First-principles data

Crystal, Space group, Method, Result
Mg₈Ag₂Sn intermetallic, "C2/m, No. 12", r²SCAN, "electrons per atom (filled shells, Ag 4d) 9.9; band centre from the Fermi level (filled shells, Ag 4d) -5.61 eV; electrons per atom (filled shells, Sn 5s) 1.8; band centre from the Fermi level (filled shells, Sn 5s) -7.55 eV; electrons per atom (filled shells, Sn 5p) 4.2; band centre from the Fermi level (filled shells, Sn 5p) -2.73 eV"
TiMnFeSb, F-43m, r²SCAN, "electrons per atom (filled shells, Ti 3d) 3.1; band centre from the Fermi level (filled shells, Ti 3d) -2.19 eV; electrons per atom (filled shells, Mn 3d) 5.9; band centre from the Fermi level (filled shells, Mn 3d) -2.84 eV; electrons per atom (filled shells, Fe 3d) 6.9; band centre from the Fermi level (filled shells, Fe 3d) -2.73 eV"
La₃In₅ intermetallic, "Cmcm, No. 63", r²SCAN, "electrons per atom (filled shells, In 5p) 2.0; band centre from the Fermi level (filled shells, In 5p) -1.88 eV"
barium neodymium cobalt oxide (Ba₂Nd₂Co₄O₁₁), "P2/m, No. 10", r2SCAN+U, "electrons per atom (filled shells, Ba 5p) 5.9; band centre from the Fermi level (filled shells, Ba 5p) -11.54 eV; electrons per atom (filled shells, Nd 5d) 1.2; band centre from the Fermi level (filled shells, Nd 5d) -3.64 eV; electrons per atom (filled shells, Co 3d) 7.0; band centre from the Fermi level (filled shells, Co 3d) -4.41 eV"
uranium cobalt beryllium silicide (U₂Co₃BeSi₄), "P-4m2, No. 115", r²SCAN, "electrons per atom (filled shells, U 6d) 3.1; band centre from the Fermi level (filled shells, U 6d) -3.35 eV; electrons per atom (filled shells, U 5f) 2.8; band centre from the Fermi level (filled shells, U 5f) -0.86 eV; electrons per atom (filled shells, Co 3d) 7.9; band centre from the Fermi level (filled shells, Co 3d) -1.98 eV"
Na3CeY2S6, C2/m, r²SCAN, "electrons per atom (filled shells, Ce 5d) 1.8; electrons per atom (filled shells, Ce 4f) 1.2; band centre from the valence band top (filled shells, Ce 4f) -0.30 eV; electrons per atom (filled shells, Y 4d) 1.7; electrons per atom (filled shells, S 3p) 4.9; band centre from the valence band top (filled shells, S 3p) -3.33 eV"
HgZr₄(PO₄)₆, "R-3, No. 148", r²SCAN, "electrons per atom (filled shells, Hg 5d) 9.9; band centre from the valence band top (filled shells, Hg 5d) -4.95 eV; electrons per atom (filled shells, Zr 4d) 1.7; band centre from the valence band top (filled shells, Zr 4d) -3.92 eV; electrons per atom (filled shells, P 3p) 1.0; band centre from the valence band top (filled shells, P 3p) -5.01 eV"
ZrPtAgIn intermetallic, "F-43m, No. 216", r²SCAN, "electrons per atom (filled shells, Zr 4d) 3.1; band centre from the Fermi level (filled shells, Zr 4d) -2.54 eV; electrons per atom (filled shells, Pt 5d) 9.0; band centre from the Fermi level (filled shells, Pt 5d) -3.52 eV; electrons per atom (filled shells, Ag 4d) 9.7; band centre from the Fermi level (filled shells, Ag 4d) -5.54 eV"
Y₂Al₃Sn intermetallic, "Pmm2, No. 25", r²SCAN, "electrons per atom (filled shells, Y 4d) 2.2; band centre from the Fermi level (filled shells, Y 4d) -1.93 eV; electrons per atom (filled shells, Al 3p) 2.3; band centre from the Fermi level (filled shells, Al 3p) -2.88 eV; electrons per atom (filled shells, Sn 5s) 1.2; band centre from the Fermi level (filled shells, Sn 5s) -8.57 eV"
ordered Mg₀.₅Zn₁.₅Pt, "P6/mmm, No. 191", r²SCAN, "electrons per atom (filled shells, Pt 5d) 9.4; band centre from the Fermi level (filled shells, Pt 5d) -3.60 eV; electrons per atom (filled shells, Zn 3d) 10; band centre from the Fermi level (filled shells, Zn 3d) -7.61 eV"
KBaAsS₄, "P2₁/m, No. 11", r2SCAN+rVV10, "electrons per atom (filled shells, K 3p) 6.0; band centre from the valence band top (filled shells, K 3p) -12.88 eV; electrons per atom (filled shells, Ba 5p) 6.0; band centre from the valence band top (filled shells, Ba 5p) -11.76 eV; electrons per atom (filled shells, As 4s) 1.4; band centre from the valence band top (filled shells, As 4s) -12.83 eV"
Sc₅CBi₂Sb, "P4/mmm, No. 123", r²SCAN, "electrons per atom (filled shells, Bi 6p) 3.9; band centre from the Fermi level (filled shells, Bi 6p) -3.34 eV; electrons per atom (filled shells, Sb 5s) 1.6; band centre from the Fermi level (filled shells, Sb 5s) -9.56 eV; electrons per atom (filled shells, Sb 5p) 4.2; band centre from the Fermi level (filled shells, Sb 5p) -2.63 eV"
tantalum gallium carbide (Ta₃Ga₂C), "P4₁32, No. 213", r²SCAN, "electrons per atom (filled shells, C 2p) 3.3; band centre from the Fermi level (filled shells, C 2p) -4.67 eV"
Y₃Rh₂AuZn₃ intermetallic, "P-62m, No. 189", r²SCAN, "electrons per atom (filled shells, Y 4d) 2.2; band centre from the Fermi level (filled shells, Y 4d) -2.44 eV; electrons per atom (filled shells, Rh 4d) 8.6; band centre from the Fermi level (filled shells, Rh 4d) -2.40 eV; electrons per atom (filled shells, Au 5d) 9.7; band centre from the Fermi level (filled shells, Au 5d) -5.24 eV"
sodium osmium oxide (Na₅Os₃O₁₂), "P31m, No. 157", r²SCAN, "electrons per atom (filled shells, Os 5d) 5.0; band centre from the Fermi level (filled shells, Os 5d) -5.59 eV; electrons per atom (filled shells, O 2p) 4.8; band centre from the Fermi level (filled shells, O 2p) -4.14 eV"
titanium copper germanide (Ti₃Cu₄Ge₄), "Immm, No. 71", r²SCAN, "electrons per atom (filled shells, Ge 4p) 3.4; band centre from the Fermi level (filled shells, Ge 4p) -3.91 eV"